DFT results

1. gallium phosphide [F-43m], sulfur replacing phosphorus at the gallium core of the Lomer edge dislocation, Burgers vector 1/2⟨110⟩, line along ⟨110⟩, glide plane (001), core structure: 5/7 ring, one defect per 15.4 Å of line: DFT (r2SCAN) (remark: this method missed its lab check in Si; includes the potential of a charged line, which depends on the cell; the crystal between the cell's cores is strongly sheared) defect–dislocation binding energy for q = +1, positive for attraction 0.98 eV
2. silicon carbide [P6_3mc], magnesium replacing silicon at the carbon-core 30° Shockley partial basal dislocation, 4H polytype, Burgers vector 1/3⟨1-100⟩, line along ⟨11-20⟩, glide plane (0001), core structure: glide set, with its core atoms paired along the line, one defect per 12.3 Å of line: HSE06 on r²SCAN geometries (remark: the same calculation in r2SCAN missed its lab check in Si) defect–dislocation binding energy at EF = EV + 0.46 eV, positive for attraction 1.66 eV, defect–dislocation binding energy at EF = EV + 2.39 eV, positive for attraction 0.76 eV